DFT results

At the DFT (LDA) level, Li2NaSb in Amm2, orthorhombic (remark: doubtful) shows a hole mass (harmonic mean over directions) of 0.457 m_e.
At the optB86b-vdW level, NiIrZrMg in F-43m, cubic shows a density of states within about 0.2 eV of the Fermi level of 0.603 states/eV per atom and a mean Fermi velocity of 4.896 10⁵ m/s.
According to r2SCAN+rVV10, W3MoSe2Te6 in P3m1 (+2.4% uniaxial strain along [1-100]) has a mean transverse strain of -0.462 %.
According to rVV10, Ga2PdS4 in C2/m, monoclinic has a mean distance from the Pd site to its 6 nearest neighbours of 2.508 Å.
At the DFT (PBEsol) level, PdSr3Ba2 in Immm, orthorhombic ((001) biaxial strain, ε = -0.8%) shows a volume of 46.8 Å³/atom.
According to PET-OMAD-S (machine-learned potential), V4WC4 in I4/m (remark: without LO-TO splitting) has a highest zone-center phonon of 729 cm-1.
According to DFT (r2SCAN), Pt3BaSi2 in P6/mmm, hexagonal has a resistivity times mean free path, ρλ (along c) of 8.437 10⁻¹⁶ Ω m².
At the DFT (r2SCAN) level, Ge5S2Se2Te in R3m (remark: doubtful: it relaxed to a cell whose proportions differ from the given one's by over 8%; without LO-TO splitting) shows a highest zone-center phonon of 264 cm-1.